Simulation summary

Compound, Case, Method, Remark, Result
clean 2×1-reconstructed Si(001) surface, "band of the bend of GeH bonded to three Si (2 modes per cell) at the reacting site after the step SiH2Cl2(g) → SiHCl2* + H* (at neighbouring atoms of two dimers in one row (bare Ge and bare Ge)), slab model with a cell area of 2.4 nm²", r2SCAN+rVV10, the product may have lower forms, intensity-weighted mean harmonic frequency 574 cm^-1; harmonic wavenumber ν̃ of the deuterated analogue (D instead of H) 409 cm^-1
amorphous SiO2 with 4.1 OH per nm², "band of the Si-H stretch of SiH3 bonded to O (the higher in wavenumber of 2 such; one mode per cell) at the reacting site before the step O-H* + O-SiH3* → (O)2SiH2* + H2 (earlier: SiH3(NiPr2) binds at O-H and loses NiPr2 as HNiPr2), 1.5 nm² cell", rev-vdW-DF2, "such values missed their lab check in r2SCAN+rVV10; one small patch, and a learned potential made the glass", ν̃_harm 2179 cm^-1